DFT results

bare wurtzite ZnO(10-10), ordered monolayer of the carboxylic acid C12H24O2 (R-COOH → RCOO* + H*, R = undecyl, H* on a surface anion), molecules packed at 4.47 per nm², 3 to a cell by rev-vdW-DF2 (remark: this kind of calculation missed its lab check; such tilts were far too large) -> mean tilt of the tails from the surface normal 35 degrees
vacuum-separated HfO₂ (100) slab containing 5 cation planes and constructed from the tetragonal structure (space group P42/nmc), clean slab, indexed to a 3.6 × 3.6 × 5.2 Å bulk cell by LDA on r2SCAN+rVV10 geometries (remark: not checked against measurements; it may have no barrier to the lower form; only metastable) -> surface energy (mean of both faces) 1.8 J/m², energy relative to the bulk monoclinic (P21/c) phase 958.6 meV per cation, magnitude of the difference between its faces' vacuum levels 0.00 eV
Ta at a Σ = 13 (431)[-111] symmetric tilt GB in face-centred cubic Cu, ground-state solute position, one solute per 0.98 nm² of boundary by r²SCAN -> shortest Ta-Cu distance from the solute 2.57 Å, Bader charge of the Ta solute 1.24 e, Voronoi volume of the Ta solute 14.4 Å³
amorphous GaZnO_x (Ga/Zn = 5/1), O atom (bonded to 3 Ga at 1.84 to 1.89 Å), non-defective cell, melt-quench realization 6 by r²SCAN (remark: such values missed their lab check; a learned potential made the glass) -> quadrupole coupling C_Q of ¹⁷O 6.12 MHz, field-gradient asymmetry η 0.18
F-covered monoclinic HfO₂(-111), 18.3 F atoms/nm², reaction Hf(NMe2)3* + F* → Hf vacancy + HfF(NMe2)3(g) at a top Hf atom (originally bonded to 6 F; already out on the surface, 6.3 Å from its lattice site), rebuilt surface geometry, in-plane cell area 1.31 nm² by rev-vdW-DF2//r2SCAN+rVV10 (remark: not checked against measurements; the last uptake includes an O atom's return to its site; the surface has many rebuilt forms, and lower ones may exist; the surface is metastable, as it has a lower form) -> desorption energy of the etch product 2.28 eV
F-43m GaAs containing 3.4×10²⁰ cm⁻³ of Sb_As defects (1.56% of As sites), neutral dopants in a periodic supercell, undoped r2SCAN lattice parameters, without SOC by r²SCAN (remark: not checked against measurements) -> number of free carriers per dopant in the host's bands 0.00
the gas-phase protolysis SnCl4 + HN(CH3)2 → Sn(N(CH3)2)Cl3 + HCl by transition-state theory with Eckart tunneling on ωB97M-V//ωB97X-D3(BJ) (remark: this method missed its lab check on rates) -> log10 of the rate constant in cm³ molecule⁻¹ s⁻¹ (100 °C, high-pressure limit) -19.8, log10 of the rate constant in cm³ molecule⁻¹ s⁻¹ (200 °C, high-pressure limit) -18.6, log10 of the rate constant in cm³ molecule⁻¹ s⁻¹ (300 °C, high-pressure limit) -17.9, log10 of the rate constant in cm³ molecule⁻¹ s⁻¹ (400 °C, high-pressure limit) -17.4
α-cristobalite SiO₂(101) slab bearing 4.9 single silanols (≡Si-OH) per square nanometer of surface, band of the O-H stretch of weakly hydrogen-bonded OH bonded to Si (the lower in wavenumber of 2 such; one mode per cell) at the reacting site before the step O-SiMe3* + SiCl4 → O-SiCl3* + SiMe3Cl (earlier: SiMe3(NMe2) binds at O-H and loses NMe2 as HNMe2), in-plane cell area of 1.6 nm² by GGA-PBEsol (remark: such values missed their lab check in r2SCAN+rVV10) -> harmonic wavenumber 3506 cm-1
cobalt silicide (CoSi) (space group P2₁3), S interstitial, minimum-energy S site, neighbors: 3 Co and 2 Si, with Si dislodged from host lattice sites by r²SCAN -> vibrational energy ħω of S in the fixed host (lowest of three modes) 45 meV, vibrational energy ħω of S in the fixed host (middle of three modes) 59 meV, vibrational energy ħω of S in the fixed host (highest of three modes) 66 meV
reaction Sc(Me-amd)Cp2* + H* → Sc(Me-amd)(Cp)* + CpH* on Sc/Si-terminated ScSi(010) (axes c < a < b), Me-amd: N,N'-dimethylacetamidinate by harmonic transition-state theory on r2SCAN+rVV10//rev-vdW-DF2 (remark: the same calculation in rev-vdW-DF2 missed its lab check on barriers; the path may rise further; only an estimate, as no saddle converged) -> log10 of the backward rate constant in s⁻¹ (300 °C, per site at unit coverages) -4.4
rutile SnO₂ (space group P4₂/mnm), Cd-for-Sn substitution, charge +1, spin 3/2, about C1 symmetry, nucleus: Cd with 6 O at 2.11 to 2.31 Å, part of the defect, 2.3 Å from the atom with the most spin by DD-PBE0 on HSE06 geometries -> net spin on the atom (in its Voronoi cell) 0.147 electrons
non-crystalline In–Ga–Zn oxide with [In]:[Ga]:[Zn] = 1:4:1, In atom (bonded to 5 O; 3.77 Å from the defect) at interstitial H (charge -1; as H on metal; nearest metals Ga at 1.6 Å, Ga at 1.6 Å, Ga at 2.5 Å, Ga at 3.1 Å and Ga at 3.3 Å) by LAK on r2SCAN geometries (remark: such values missed their lab check, which had only other elements; a learned potential made the glass; usually not the lowest form at this charge; includes a lasting rearrangement of the glass) -> quadrupole coupling C_Q of ¹¹⁵In -133 MHz
(100) surface of TiN, bare before 8.4 N per nm² were replaced by O, recoil ejection of TiO3 from the surface, TiO₃ (bridging ligands included) given a 23.21 eV kick normal to and out of the surface, 2 Ti-N and 12 O-Ti bonds to the surface, Ti lying 0.36 Å below the top atom, 0.71 nm² lateral cell, 0 K, one MD run, desorbing fragment = kicked atoms with retained ligands, minus any fragments that broke loose by r2SCAN molecular dynamics -> rise of the departing fragment (at 80.59 fs) 3.55 Å, rise of the departing fragment (at 104.56 fs) 4.01 Å, rise of the departing fragment (at 167.63 fs) 5.18 Å, rise of the departing fragment (at 170.15 fs) 5.21 Å, rise of the departing fragment (at 199.08 fs) 5.50 Å
pseudomorphic Si0.75Ge0.25 on Si(001), Ge atom (bonded to 4 Si at 2.39 to 2.42 Å; 3.8 Å from the defect's centre; 6.2 Å into the Si0.75Ge0.25 from the other interface) at a Ge vacancy (charge -1; spin moment 1 μB; 7.6 Å into the Si0.75Ge0.25 from the interface) in a stack by HSE06 ΔSCF (remark: atoms' shifts narrowly missed their lab check; one small model of the interface; the mean of any spin-split line) -> core-level Ge 2p binding-energy shift (relative to the mean line inside the Si0.75Ge0.25 without the defect) -0.32 eV
bare W(110) surface, band of the skeletal bend at Si bonded to three C and three W (mixed with the W-C stretch of CH3 bonded to Si and W; symmetric W-Si stretch of Si bonded to three C and three W; one mode per cell) at the reacting site after the step SiMe3(NMe2) → SiMe3* + NMe2*, in-plane cell area of 1.1 nm² by GGA-PBEsol (remark: not checked against measurements; the product may have lower forms) -> infrared intensity (per cell, field normal to the surface) 3.2 km/mol
Si–C bond scission in Si(OH)₃-CH₃, a molecular model of low-k organosilicate glass, via acidic hydrolysis with H₃O⁺ in water, 1 further explicit water, etchant at 1 mol/L, dissociative path by LC-ωPBE-D3(BJ)/SMD//B3LYP-D4 (remark: this method missed its lab check; no saddle was found, so a constrained structure stands in for it; with so few waters the separated reactants lie too high, so the etchant seems too reactive) -> Gibbs energy of the third transition state relative to the separated reactants (Si-O forms and H transfer, 25 °C) 162.0 kJ/mol
a shorted capacitor of polar (Pca21) Hf0.5Zr0.5O2 (111) between Pt(111) electrodes, 6 cation planes thick, ordered alloy, fcc Pt strained to fit the film, abrupt single-domain model, polarization counted from cubic fluorite, with Al in place of all the outermost cations and 1/2 O removed for each outermost cation at its top interface, polarized away from the top interface by r2SCAN+rVV10 (remark: not checked against measurements; an electrode reconstructed) -> out-of-plane zero-field polarization of the structure in the film's middle (counted from cubic fluorite) 30.1 μC/cm², electric displacement field in the film's middle 29.8 μC/cm², out-of-plane strain in the film's middle (relative to the bulk at the same in-plane lattice) 0.1 %
anatase TiO2 with 1 Dy for Ti and 1 F for O in 16 formula units, lowest arrangement found, stress-free by HSE06 on r2SCAN+rVV10 geometries (remark: the same calculation in r2SCAN+rVV10 missed its lab check; the rutile cell can't hold a distortion that may lower it; the frozen 4f shell biases this method; these methods wrongly put other TiO2 phases below rutile) -> energy relative to the rutile phase -100.0 meV per formula unit
amorphous InGaO_x (In/Ga = 1/5), O atom (bonded to 3 Ga; 3.16 Å from the defect) (the lower in coupling of 2 such) at interstitial H (charge -1; as a hydroxyl; nearest metals Ga at 2.3 Å, Ga at 2.8 Å, Ga at 2.8 Å, Ga at 2.8 Å and Ga at 3.2 Å) by LAK on r2SCAN geometries (remark: such values missed their lab check; a learned potential made the glass; the structure isn't a minimum in HSE06; metals trap two of the electrons, and in HSE06 such forms are almost never as stable as charge +1) -> quadrupole coupling C_Q of ¹⁷O 4.87 MHz
hydroxylated α-Al₂O₃(0001) termination with 15.3 μ-OH/nm², C atom (in C12H29N3Ta; bonded to N and 3 C) of the adsorbed product of the step O-H* + Ta(NtBu)(NEt2)3 → O-Ta(NtBu)(NEt2)2* + HNEt2, surface coverage 0.73 nm⁻² by HSE06 ΔSCF on r2SCAN+rVV10 geometries (remark: its lab check passed, but had no case like this; the product may have lower forms) -> core-level C 1s binding energy (from the vacuum level of the adsorbate-free surface, calibrated to one measured line) 289.81 eV
clean Si(111)-2×2 with adatoms, reaction PH2C(CH3)3(g) → PHC(CH3)3* + H* (dissociative adsorption; PHC(CH3)3 goes to the Si rest atom and H to the Si adatom) at an adatom and the nearest rest atom (bare Si and bare Si), 1.54 nm² cell by rev-vdW-DF2//r2SCAN+rVV10 (remark: r2SCAN+rVV10 missed its lab check on barriers; the path was followed in a higher electronic state) -> transition-state energy (relative to the separated reactants) -0.79 eV, reverse barrier 1.11 eV
4H-SiC (space group P6₃mc), complex formed by a Mg-for-Si substitution and a Si vacancy, on a hexagonal Si lattice site and a quasi-cubic Si lattice site, respectively, total spin moment 2 μB in the -2 charge state and 3 μB in the -3 charge state by DD-r2SCAN (remark: the same atoms are lower as another defect; the spin is unsure; may be a broken-symmetry spin state; the pair isn't bound at some charges; such barriers missed their lab check, and real ones can be far lower) -> classical capture barrier from the configuration-coordinate curves (electron capture at charge -2) 0.92 eV, Marcus capture barrier (electron capture at charge -2) 0.83 eV
Cu-Al compound Cu₂Al₃ (space group P-3m1), freestanding 1-nm-thick (0001)-oriented thin film, 10 atomic layers thick, Al surface and Cu subsurface layers on each side, 0.95 Å apart before relaxation by r²SCAN (remark: this method missed its lab check on elements' work functions) -> work function 4.23 eV
SrTiO₃–CaTiO₃ perovskite superlattice with (110) orientation, 2/2 cation monolayers per period, no external stress, P-1 phase, a ≤ b in pseudocubic notation by r2SCAN+rVV10 (remark: not checked against measurements) -> lattice constant a 3.847 Å, lattice constant b 3.857 Å, lattice constant c 3.864 Å, volume per formula unit 57.33 Å³, mean bond angle at the anions that join octahedra 161.6 degrees, largest deviation of a cell angle from 90° 0.1 degrees